{"formula": "clean Si(111) (2×2) reconstructed with adatoms", "case": "reaction Si3H8(g) → SiH(SiH3)2* + H* (dissociative adsorption; SiH(SiH3)2 goes to the Si adatom and H to the Si rest atom) at an adatom and the nearest rest atom (bare Si and bare Si), lateral cell size 1.54 nm²", "xc": "rev-vdW-DF2//r²SCAN+rVV10", "remark": "not checked against measurements", "reactant adsorption energy (negative if bound) [eV]": -0.49, "reaction energy ΔE (separated reactants → product) [eV]": -2.03}
{"formula": "3C-SiC(001)-2×1 with the rest of the surface covered by H", "case": "reaction SiH2Cl2(g) → SiH2Cl* + Cl* (dissociative adsorption) at the two atoms of one dimer (bare Si and bare Si), lateral cell area of 1.52 nm²", "xc": "HSE06-D3(BJ)//r²SCAN+rVV10", "remark": "not checked against measurements", "adsorption energy before reaction (negative if bound) [eV]": -0.77, "reaction energy from separated reactants to product [eV]": -3.36}
{"formula": "amorphous SiO2 with 1.4 free OH per nm²", "case": "ligand transfer O* + POCl3 → O-POCl2* + Cl*, which hands Cl to a top Si atom (originally bonded to 4 O), 1.45 nm² cell", "xc": "ωB97M-V//r²SCAN+rVV10 with a CCSD(T) cluster correction", "remark": "not checked against measurements; one patch of a glass that a learned potential made; the site is in a strained three-membered ring; the surface is metastable, as it has a lower form", "adsorption energy before reaction (negative if bound) [eV]": -0.90, "reaction energy relative to the separated reactants [eV]": -2.06}
{"formula": "clean GaN(11-20)", "case": "reaction Mg(C5H5)2(g) → MgC5H5* + C5H5* (dissociative adsorption; MgC5H5 goes to the Ga atom and C5H5 to the N atom) at two top atoms that face each other across a trough (bare Ga and bare N), 1.14 nm² cell", "xc": "r²SCAN+rVV10", "remark": "not checked against measurements", "adsorption energy before reaction (negative if bound) [eV]": -1.88}